{"compound": "BiMg₂O₄ (bismuth magnesium oxide)", "space_group": "Fd-3m", "method": "r²SCAN", "net magnetic moment μ [μ_B/atom]": 0.00}
{"compound": "KHg₆ intermetallic", "space_group": "Pnma", "method": "r²SCAN", "g(EF) [per eV per atom]": 0.28}
{"compound": "SrCrF₅ (strontium chromium fluoride)", "space_group": "P2₁2₁2₁", "method": "r2SCAN+U", "magnitude of the Cr quadrupole coupling constant [MHz]": 10.7, "highest NQR transition frequency for Cr [MHz]": 5.38}
{"compound": "Sr₃Zn₁₁ intermetallic", "space_group": "Immm", "method": "r²SCAN", "mean Bader charge on strontium atoms [e]": 1.31, "mean Bader charge on zinc atoms [e]": -0.36}
{"compound": "KTl₂ReBr₈ (potassium thallium rhenium bromide)", "space_group": "P2/m", "method": "r²SCAN", "magnon energy bandwidth [meV]": 128}
{"compound": "La₆PtSe₅ (lanthanum platinum selenide)", "space_group": "C2/m", "method": "r2SCAN+rVV10", "DOS at the Fermi level (SOC included) [per eV per atom]": 0.48}
{"compound": "ordered La₃SbTe₀.₅Se₁.₅", "space_group": "C2/m", "method": "r2SCAN+rVV10", "elastic modulus c46 [GPa]": -11.7}
{"compound": "BaGa₂UCl₈ (barium gallium uranium chloride)", "space_group": "Pmmm", "method": "HSE06", "theoretical Eg (direct) [eV]": 2.07}
{"compound": "Gd3CBr5", "space_group": "P-1", "method": "r2SCAN+rVV10", "distance between nearest carbon atoms [Å]": 1.41, "minimum gadolinium–carbon bond distance d_min [Å]": 2.21, "minimum gadolinium–bromine bond distance d_min [Å]": 2.79}
{"compound": "Ti₂Nb₂C₃ (titanium niobium carbide)", "space_group": "C2/m", "method": "r²SCAN", "imaginary part of the interband dielectric function at 3 eV": 14, "imaginary part of the interband dielectric function at 5 eV": 11}
{"compound": "Ti₄ZnC₃ (titanium zinc carbide)", "space_group": "P6₃/mmc", "method": "r²SCAN", "volume-specific absorption cross-section σ_abs/V of a small sphere in H₂O (400–700 nm) [μm²/μm³]": 13, "volume-specific absorption cross-section σ_abs/V of a small sphere in H₂O (700–1350 nm) [μm²/μm³]": 7.1}
{"compound": "PdSeO3", "space_group": "C2/m", "method": "r2SCAN+rVV10", "elastic modulus c44 [GPa]": 25.7, "elastic modulus c55 [GPa]": 25.8, "elastic modulus c66 [GPa]": 29.5, "elastic modulus c15 [GPa]": -1.1, "elastic modulus c25 [GPa]": 7.4, "elastic modulus c35 [GPa]": -1.7}